Calculated properties

[r²SCAN] monoclinic GaInAu3Sb [P21/m]: lattice constant a = 7.750 Å, lattice constant b = 3.874 Å, lattice constant c = 8.266 Å, density = 12.03 g/cm³, mean distance to the nearest neighbour = 2.725 Å, β of the conventional cell = 93.87 °
[r²SCAN] RaMnTeO6 [P312]: lattice constant a = 5.123 Å, lattice constant c = 6.007 Å